DFT results

[DFT (LDA)] TiO₂ (anatase, 16 f.u.) with Ti partially replaced by 1 Be and 2 Ta, energetically preferred among sampled configurations, mechanically free, P1 structure, axes a ≤ b of the anatase parent cell (remark: not checked against measurements; the cell is polar, so this may be a frozen ferroelectric's response; includes local shifts around the defects): P_ion (formal charges) = 5.8 μC cm⁻²
[r2SCAN+rVV10] BaTiO₃ perovskite, R3m phase, (001) film, biaxial strain of 0%, a ≤ b in pseudocubic notation (remark: not checked against measurements; the cell is polar, so this may be a frozen ferroelectric's response): P_ion (formal charges) = 23.3 μC cm⁻²
[DFT-PBEsol] Ruddlesden-Popper-type Sr₄Ti₃O₁₀, (001) film clamped to the lattice of SrRuO3, space group Cmc21, the ideal Ruddlesden-Popper cell's axes a ≤ b (remark: not checked against measurements; functionals disagree on whether it's polar; the cell is polar, so this may be a frozen ferroelectric's response; its symmetry isn't settled): P_ion (formal charges) = 2.0 μC cm⁻²
[r2SCAN+rVV10] rutile TiO₂ with 2 Al_Ti and 1 V_O per 16-f.u. cell, epitaxial (001) film at a biaxial strain of +2%, most stable of the arrangements tested, Cm phase, in the ideal rutile frame with a ≤ b (remark: not checked against measurements; the rutile cell can't hold a distortion that may lower it; the cell is polar, so this may be a frozen ferroelectric's response; undoped rutile TiO2 comes out much too soft; includes local shifts around the defects): P_ion (formal charges) = 5.5 μC cm⁻²
[DFT (LDA)] rutile TiO2 with 2 Ga for Ti and 1 O vacancy in 8 formula units, lowest arrangement found, (110) film clamped to the lattice of RuO2, space group P1, the ideal rutile cell's axes a ≤ b (remark: not checked against measurements; for one orientation of the dopants; the cell is polar, so this may be a frozen ferroelectric's response; undoped rutile TiO2 comes out much too soft; includes local shifts around the defects): P_ion (formal charges) = 17.9 μC cm⁻²
[r2SCAN+rVV10] perovskite BaTiO₃:Y,Ta (1 Y_Ti + 1 Ta_Ti per 8 f.u.), zero-stress geometry with Cm symmetry, lowest-energy atomic arrangement found, axes chosen so that apc ≤ bpc ≤ cpc (remark: not checked against measurements; the cell is polar, so this may be a frozen ferroelectric's response; includes local shifts around the defects): P_ion (formal charges) = 24.0 μC cm⁻²
[DFT (LDA)] layered perovskite Sr₃Ti₂O₇ (Ruddlesden-Popper type) with Ca occupying 4 of the Sr sites in every 2 formula units, lowest arrangement found, stress-free, space group Cmc21, the ideal Ruddlesden-Popper cell's axes a ≤ b (remark: not checked against measurements; the cell is polar, so this may be a frozen ferroelectric's response; includes local shifts around the defects): P_ion (formal charges) = 14.3 μC cm⁻²
[DFT (LDA)] perovskite SrTiO₃ with 2 La substituting for Sr and 1 Sr vacancy per 4 formula units, lowest arrangement found, stress-free, space group Amm2, pseudocubic axes a ≤ b ≤ c (remark: not checked against measurements; the cell is polar, so this may be a frozen ferroelectric's response; omits the quantum motion that keeps real SrTiO3 non-polar; includes local shifts around the defects): P_ion (formal charges) = 7.0 μC cm⁻²
[r2SCAN+rVV10] perovskite CaTiO3 with 3 Sn for Ti in 8 formula units, one quasi-random cell, stress-free, space group P1, pseudocubic axes a ≤ b ≤ c (remark: not checked against measurements; the cell is polar, so this may be a frozen ferroelectric's response; includes local shifts around the defects): P_ion (formal charges) = 4.8 μC cm⁻²
[DFT (LDA)] perovskite cell of 8 SrTiO₃ units with co-substitution of 1 Sr by Na and 1 O by F, zero-stress geometry with Cm symmetry, lowest-energy atomic arrangement found, axes chosen so that apc ≤ bpc ≤ cpc (remark: not checked against measurements; the cell is polar, so this may be a frozen ferroelectric's response; omits the quantum motion that keeps real SrTiO3 non-polar; includes local shifts around the defects): P_ion (formal charges) = 9.6 μC cm⁻²
[DFT-PBEsol] NaTaO₃ perovskite, (001) film at +3% biaxial strain, space group Cc, pseudocubic axes a ≤ b (remark: not checked against measurements; the cell is polar, so this may be a frozen ferroelectric's response; the soft mode is very sensitive to the pseudopotentials): P_ion (formal charges) = 25.8 μC cm⁻²
[r2SCAN+rVV10] perovskite cell of 8 CaTiO₃ units with co-substitution of 1 Ca by La and 1 Ti by Al, one SQS supercell relaxed to zero stress, P1 symmetry, pseudocubic a ≤ b ≤ c (remark: not checked against measurements; the cell is polar, so this may be a frozen ferroelectric's response; includes local shifts around the defects): P_ion (formal charges) = 1.9 μC cm⁻²